MFM-300(V(IV)) (C₁₆H₆O₁₀V₂) by r²SCAN+rVV10 => electrons per atom (filled shells, V 3d) 3.0, band centre from the valence band top (filled shells, V 3d) -3.85 eV, electrons per atom (filled shells, H 1s) 0.6, band centre from the valence band top (filled shells, H 1s) -6.40 eV, electrons per atom (filled shells, C 2p) 2.4, band centre from the valence band top (filled shells, C 2p) -5.74 eV
rhombohedral Ca₂YMg₉ (R3̄m) by r²SCAN => interband ε2 (3 eV) 6.8, interband ε2 (5 eV) 2.1